Simulation summary

The (100) surface of IrNi (space group I41/amd) (3.6 Å film) was studied in vdW-DF-C09 (remark: doubtful: it includes the strain energy of another functional's geometry), where its surface energy equals 3.46 J/m2.
Within r²SCAN, the (10-10) surface of La3RuIn (space group P63/mmc) (6.5 Å film) is found to have a surface energy of 0.66 J/m2.